DFT results

Within TASK, interstitial-type H defect near the boundary of non-crystalline Y2O3 on non-crystalline SiO2 (within amorphous Y2O3, 3.8 Å off interface 1, attached to 1 O in charge state q = +2, to 3 Y in charge state q = -1) (remark: one site in one model; includes a wider rearrangement of the stack; the H stays a proton, with its electrons on the stack's own atoms; not converged with the cell's size; its depth differs with its charge; the same calculation in HSE06 missed its lab check) is found to have an effective correlation energy U_eff at charge state 0 of -3.03 eV.

the Ga interstitial at the a-SiO2/a-InGaZnO4 interface, structural model 2 (0.5 Å into the amorphous InGaZnO4 from interface 2, bonded to 5 O at charge +3, bonded to 1 In + 3 O at charge +1) was studied in HSE06 (remark: one site in one model; includes a wider rearrangement of the stack; the defect moves or rebonds away from this site; not converged with the cell's size; its depth differs with its charge; this method missed its lab check), where its effective correlation energy U_eff at charge state +2 equals -1.96 eV.